Calculated properties

Hf2N in P42/mnm, +2.4% biaxial strain in the (110) plane by DFT-PBEsol => strain perpendicular to the (110) plane -1.334 %
O4TaV in I-4m2, -1% equibiaxial strain in (110) by DFT-PBEsol => strain perpendicular to the (110) plane 1.085 %
BaSrTi2O6 (BST50) in P4/mmm, -1% equibiaxial strain in (110) by DFT (r2SCAN) => strain perpendicular to the (110) plane 0.593 %
Hf3ZrO8 in P-4m2, +3% biaxial strain in the (110) plane by DFT-PBE => strain perpendicular to the (110) plane -1.207 %
Al2FeLa3O9 in P4/mmm, -2% equibiaxial strain in (110) by DFT-PBEsol => strain perpendicular to the (110) plane 1.310 %
InPPt5 in P4/mmm, +1% equibiaxial strain in (110) by DFT-PBE => strain perpendicular to the (110) plane -0.688 %
HfO6Pb2Ti in P4mm, -0.8% equibiaxial strain in (110) by DFT-PBEsol => strain perpendicular to the (110) plane 0.565 %
Al2Cu3Ni3 in P-4m2, -1.5% equibiaxial strain in (110) by DFT-PBEsol => strain perpendicular to the (110) plane 1.337 %
BaHf2O6Sr in P4/mmm, +0.8% equibiaxial strain in (110) by DFT-PBE => strain perpendicular to the (110) plane -0.522 %
Cu6NbTaTe8 in P-42m, -0.8% equibiaxial strain in (110) by DFT-PBEsol => strain perpendicular to the (110) plane 0.499 %
Al2NiRu in P4/mmm, +1% equibiaxial strain in (110) by DFT-PBEsol => strain perpendicular to the (110) plane -0.595 %
BKLi2N2 in I4/mmm, +1.5% equibiaxial strain in (110) by DFT (LDA) => strain perpendicular to the (110) plane -0.457 %
Ba2Pd4PAs3 in P4mm, +1% biaxial strain in the (110) plane by DFT-PBE => strain perpendicular to the (110) plane -1.218 %
GeSn in I-4m2, -1% equibiaxial strain in (110) by DFT-PBE => strain perpendicular to the (110) plane 0.559 %
La3Si2 in P4/mbm, -0.5% equibiaxial strain in (110) by DFT-PBE => strain perpendicular to the (110) plane 0.545 %
Bi2O2Se (bismuth oxyselenide) in I4/mmm, +1.6% equibiaxial strain in (110) by DFT-PBEsol => strain perpendicular to the (110) plane -0.892 %
HfO6RuSr2 in P4/mmm, +3% equibiaxial strain in (110) by DFT-PBE => strain perpendicular to the (110) plane -1.367 %
TiNiSi2 in P4/mmm, +1.5% biaxial strain in the (110) plane by DFT-PBEsol => strain perpendicular to the (110) plane -1.053 %
C2SiSn in P-4m2, -3% equibiaxial strain in (110) by DFT-PBEsol => strain perpendicular to the (110) plane 2.393 %
CoCu2 in I4/mmm, -1% biaxial strain in the (110) plane by DFT-PBEsol => strain perpendicular to the (110) plane 1.437 %
AsBaFe2P in I4mm, +1.5% equibiaxial strain in (110) by DFT-PBEsol => strain perpendicular to the (110) plane -0.779 %
L10 FePt, -4.5% equibiaxial strain in (110) by DFT-PBEsol (remark: not the ground state) => strain perpendicular to the (110) plane 5.181 %
CrO4W in P-421m, +3% equibiaxial strain in (110) by DFT-PBEsol => strain perpendicular to the (110) plane -1.022 %
Hf3NbO8 in P-4m2, +1.6% equibiaxial strain in (110) by DFT (r2SCAN) => strain perpendicular to the (110) plane -0.782 %
Ga3P2Sb in I-4m2, -4.5% equibiaxial strain in (110) by DFT-PBEsol => strain perpendicular to the (110) plane 3.968 %
Ag5Cd4Mg in P4/mmm, -3% equibiaxial strain in (110) by DFT (r2SCAN) => strain perpendicular to the (110) plane 2.149 %
KLaO6Sn2 in P4/mmm, +1% equibiaxial strain in (110) by DFT (LDA) => strain perpendicular to the (110) plane -0.761 %
Bi2CaMn in P4/nmm, -2% equibiaxial strain in (110) by DFT-PBEsol => strain perpendicular to the (110) plane 0.950 %
CoNiPd2 in P4/mmm, +3% equibiaxial strain in (110) by DFT-PBE => strain perpendicular to the (110) plane -2.066 %
Al2Au2Th in P4/nmm, +1.5% equibiaxial strain in (110) by DFT (r2SCAN) => strain perpendicular to the (110) plane -1.367 %
InLu2N4Sc in I-4m2, -0.75% equibiaxial strain in (110) by DFT-PBEsol => strain perpendicular to the (110) plane 0.434 %
Sr2RuO2S2 in I4/mmm, +1.5% biaxial strain in the (110) plane by DFT-PBEsol => strain perpendicular to the (110) plane -0.492 %